Simulation summary

Within AM05, In_B (next to 1 F and 3 O) in BiB2O4F (space group P32) (1 in 6) (remark: doubtful: it includes the strain energy of another functional's geometry) is found to have a substitution energy of 4.01 eV. Within r2SCAN+rVV10, Mn_Ni (site 1 of 4) in Ni4Ti4Ge3Si5 (space group Pm) (1 in 8) is found to have a substitution energy of 0.79 eV. I_S (site 2 of 2) in AgYS2 (space group P212121) (1 in 16) was studied in GAM (remark: doubtful: it includes the strain energy of another functional's geometry), where its substitution energy equals 1.86 eV. Cu_Ag (site 2 of 3) in InAgNi2 (space group P-6m2) (1 in 9) was studied in DFT-HSE06, where its substitution energy equals 0.12 eV.